DFT results

OFR2 predicts that MoNi5 (Cmmm) has a density of states within about 0.2 eV of the Fermi energy of 0.921 states/eV per atom.